* amorphous Si3N4 with 4.3 NH2 and 4.3 NH per nm², tricarbonyl(trimethylenemethane)ruthenium adsorbed on a full inhibitor layer of HCOOH (bound by HCOOH + NH2* → CHO2* + NH3; 4.3 per nm²), 1.16 nm² cell: rev-vdW-DF2//r2SCAN+rVV10 (remark: not checked against measurements; one patch of a glass that a learned potential made; the slab has a lower form) E_ads of the molecule (negative = bound) -0.54 eV
* bare Ru(0001) slab, MoCl5 adsorbed on a full inhibitor layer of acetic acid (bound by AcOH → C2H3O2* + ½ H2; 7.6 per nm²), less one molecule per cell,, simulation cell cross-section 1.57 nm²: optB88-vdW//r2SCAN+rVV10 (remark: not checked against measurements; the adsorbed precursor is ionized, so this holds only at about one per cell) E_ads of the molecule (negative = bound) -1.73 eV
* (2×1)-O/Mo(110) with 1/2 ML of O at 3-fold sites, butanethiol adsorbed, simulation cell cross-section 1.12 nm²: r2SCAN+rVV10 (remark: not checked against measurements) E_ads of the molecule (negative = bound) -1.45 eV
* methylated amorphous SiO2 with 2.8 × 10¹⁴ Si-CH3/cm² and 1.4 × 10¹⁴ OH/cm² (SiOCH model), bis(ethylcyclopentadienyl)ruthenium adsorbed on a full inhibitor layer of (dimethylamino)dimethyl(3,3,3-trifluoropropyl)silane (bound by SiMe2(C2H4CF3)(NMe2) + H* → SiC5H10F3* + C2H7N; 0.7 per nm²), simulation cell cross-section 1.45 nm²: ωB97M-V//r2SCAN+rVV10 (remark: not checked against measurements; one patch of a glass that a learned potential made; the slab may have a lower form) E_ads of the molecule (negative = bound) -0.82 eV
* hydroxylated monoclinic ZrO2(-111) facet bearing 4.5 bridging OH groups per square nanometer, MoO2Cl2 adsorbed on a full inhibitor layer of trimethoxy(propyl)silane (bound by Si(nPr)(OMe)3 + H* → SiC5H13O2* + CH4O; 2.3 per nm²), less one molecule per cell,, simulation cell cross-section 1.33 nm²: optB88-vdW//r2SCAN+rVV10 (remark: not checked against measurements) E_ads of the molecule (negative = bound) -2.33 eV
* a-Al2O3 with a surface OH coverage of 7.2 per nm², butylsilane adsorbed, simulation cell cross-section 1.11 nm²: r2SCAN+rVV10 (remark: not checked against measurements; includes a surface proton's move; one patch of a glass that a learned potential made; the slab has a lower form) E_ads of the molecule (negative = bound) -0.78 eV
* aminated m-HfO2(001) slab carrying bridge-bonded NH2 (3.8 nm⁻²) and bridge-bonded OH (3.8 nm⁻²), butanethiol adsorbed, simulation cell cross-section 1.06 nm²: ωB97M-V//r2SCAN+rVV10 (remark: not checked against measurements; the slab has a lower form) E_ads of the molecule (negative = bound) -0.91 eV
* bare TiN(100), (2,4-dimethylpentadienyl)(ethylcyclopentadienyl)ruthenium adsorbed on a full inhibitor layer of acetylacetone (enol) (bound by Hacac → C5H7O2* + ½ H2; 3.4 per nm²), 1.78 nm² cell: rev-vdW-DF2//r2SCAN+rVV10 (remark: not checked against measurements; its electronic state is in doubt) E_ads of the molecule (negative = bound) -0.51 eV
* amorphous WO3 with 4.1 OH per nm² (a model of tungsten's native oxide), bis(ethylcyclopentadienyl)ruthenium adsorbed on a full inhibitor layer of (dimethylamino)trimethylsilane (bound by SiMe3(NMe2) + H* → SiC3H9* + C2H7N; 2.7 per nm²), less one molecule per cell,, 1.46 nm² cell: r2SCAN+rVV10 (remark: not checked against measurements; one patch of a glass that a learned potential made) E_ads of the molecule (negative = bound) -0.90 eV
* AlN(0001) slab in which three of every four top aluminum atoms carry NH2 and the fourth carries NH3, (ethylcyclopentadienyl)(pyrrolyl)ruthenium adsorbed, simulation cell cross-section 1.00 nm²: r2SCAN+rVV10 (remark: not checked against measurements; the polar slab has an unscreened field) E_ads of the molecule (negative = bound) -0.80 eV
* Cu2O(100) surface bearing 5.6 bridging OH groups per nm², representing the native oxide of copper, pentakis(dimethylamido)tantalum adsorbed, simulation cell cross-section 1.43 nm²: optB88-vdW//r2SCAN+rVV10 (remark: not checked against measurements) E_ads of the molecule (negative = bound) -1.22 eV
* a-Ta2O5 with a surface OH coverage of 4.7 per nm², MoO2Cl2 adsorbed, simulation cell cross-section 1.27 nm²: HSE06-D3(BJ)//r2SCAN+rVV10 (remark: not checked against measurements; includes a surface proton's move; one patch of a glass that a learned potential made; the slab has a lower form) E_ads of the molecule (negative = bound) -1.93 eV